Within transition-state theory on optB88-vdW//r²SCAN+rVV10 (no better than guessing on published processes), the initial uptake of bis(ethylcyclopentadienyl)ruthenium after the inhibitor 1,3-dimethylimidazol-2-ylidene (100 Pa; a full layer wherever it stays) on bare Ru(0001) versus methylated amorphous SiO2 (a model of SiOCH), with 2.8 Si-CH3 and 1.4 OH per nm² (precursor at 10 Pa) (remark: r2SCAN+rVV10 missed its lab check on sticking probabilities; first steps on ideal surfaces, not a film's selectivity; one patch of a glass that a learned potential made; the slab may have a lower form; this approach missed its lab check on selectivity; uptake on Ru(0001) is rough; uptake on SiOCH may be too high) is found to have a base-10 logarithm of the uptake rate on Ru(0001) relative to SiOCH at 150 °C of -10.0, a base-10 logarithm of the uptake rate on Ru(0001) relative to SiOCH at 250 °C of -10.8 and a base-10 logarithm of the uptake rate on Ru(0001) relative to SiOCH at 350 °C of -9.9.